Simulation summary

derived from HSE06, and from the study of doping limits (r2SCAN, against HSE06's band edges) run on Al₂GeMgN₄ (Pmn2₁) finished: span between the two doping limits = 1.09 eV